Computed values

The reaction O-Si(SiCl3)Cl2* + H2O → O-Si(SiCl3)Cl(OH)* + HCl (co-reactant's ligand exchange; following O-H* + Si2Cl6 → O-Si(SiCl3)Cl2* + HCl; the grafted Si is bonded to one O of the surface; SiCl3 = trichlorosilyl) on amorphous SiO2 with 4.1 OH per nm² (1.45 nm² cell) was studied in transition-state theory on ωB97M-V//r2SCAN+rVV10 (remark: r2SCAN+rVV10 missed its lab check on barriers; a higher saddle may lie on the way; one patch of a glass that a learned potential made), where its log10 of the gas-surface reaction rate in s⁻¹ per free site at a reactant gas pressure of 1 Torr and 100 °C equals -1.6, its log10 of the gas-surface reaction rate in s⁻¹ per free site at a reactant gas pressure of 1 Torr and 200 °C equals -1.1, its log10 of the gas-surface reaction rate in s⁻¹ per free site at a reactant gas pressure of 1 Torr and 300 °C equals -0.7, its log10 of the gas-surface reaction rate in s⁻¹ per free site at a reactant gas pressure of 1 Torr and 400 °C equals -0.5, its log10 of the surface reaction rate constant in s⁻¹, starting from the adsorbed state, at 100 °C equals 3.3 and its log10 of the surface reaction rate constant in s⁻¹, starting from the adsorbed state, at 200 °C equals 4.9.
Within transition-state theory on HSE06-D3(BJ)//r2SCAN+rVV10, the reaction Si-H* + AlCl3 → Si-AlCl2* + HCl (ligand exchange on a hydrogen-ended surface) on dimerized Si(100)-(2×1), θ(H) = 1 ML, one H on every dimer atom (cell cross-section 1.18 nm² parallel to the surface) (remark: not checked against measurements; the products lie above the transition state) is found to have a log10 of the gas-surface reaction rate in s⁻¹ per free site at a reactant gas pressure of 1 Torr and 200 °C of -3.9, a log10 of the gas-surface reaction rate in s⁻¹ per free site at a reactant gas pressure of 1 Torr and 300 °C of -2.9, a log10 of the gas-surface reaction rate in s⁻¹ per free site at a reactant gas pressure of 1 Torr and 400 °C of -2.1, a log10 of the surface reaction rate constant in s⁻¹, starting from the adsorbed state, at 100 °C of -5.5, a log10 of the surface reaction rate constant in s⁻¹, starting from the adsorbed state, at 200 °C of -1.6 and a log10 of the surface reaction rate constant in s⁻¹, starting from the adsorbed state, at 300 °C of 1.0.
Within transition-state theory on rev-vdW-DF2//r2SCAN+rVV10, the reaction SiH2Cl2(g) → SiHCl2* + H* (dissociative adsorption) at the two atoms of one dimer (bare Si and bare Si) on clean Si(001)-(2×1) with a subsurface Ge atom under the reaction site (cell cross-section 2.36 nm² parallel to the surface) (remark: r2SCAN+rVV10 missed its lab check on barriers) is found to have a log10 of the gas-surface reaction rate in s⁻¹ per free site at a reactant gas pressure of 1 Torr and 400 °C of 2.0, a log10 of the gas-surface reaction rate in s⁻¹ per free site at a reactant gas pressure of 1 Torr and 600 °C of 1.9, a log10 of the gas-surface reaction rate in s⁻¹ per free site at a reactant gas pressure of 1 Torr and 800 °C of 1.8, a log10 of the gas-surface reaction rate in s⁻¹ per free site at a reactant gas pressure of 1 Torr and 1000 °C of 1.9, a log10 of the surface reaction rate constant in s⁻¹, starting from the adsorbed state, at 400 °C of 9.7 and a log10 of the surface reaction rate constant in s⁻¹, starting from the adsorbed state, at 600 °C of 10.2.
Within transition-state theory on ωB97M-V//r2SCAN+rVV10, the etch step (*N)2Si(OH)2 + HCOOH(g) → (*N)Si(OCHO)(OH)2 + *NH (HCOOH breaking the Si-N back bond; once the site has reacted with 1 H2O; the site also has a dative bond to *NH2) on Si₃N₄(0001) (β phase) covered by NH₂ at 6.0 per nm² and NH at 6.0 per nm² (simulation cell with a 1.50 nm² cross-section parallel to the surface) (remark: r2SCAN+rVV10 missed its lab check on barriers) is found to have a log10 of the rate of passing over the activation barrier in s⁻¹ per available site, gas reactant at 1 Torr, 25 °C of -36.9, a log10 of the rate of passing over the activation barrier in s⁻¹ per available site, gas reactant at 1 Torr, 250 °C of -21.0, a log10 of the rate of passing over the activation barrier in s⁻¹ per available site, gas reactant at 1 Torr, 600 °C of -12.3, a log10 of the surface reaction rate constant in s⁻¹ at 25 °C, from the adsorbed state of -36.5, a log10 of the surface reaction rate constant in s⁻¹ at 250 °C, from the adsorbed state of -15.8 and a log10 of the surface reaction rate constant in s⁻¹ at 600 °C, from the adsorbed state of -4.8.